{"compound": "tetragonal YFe2Ge2", "space_group": "I4/mmm, #139", "method": "r²SCAN", "magnetic moment [μB/atom]": 1.1}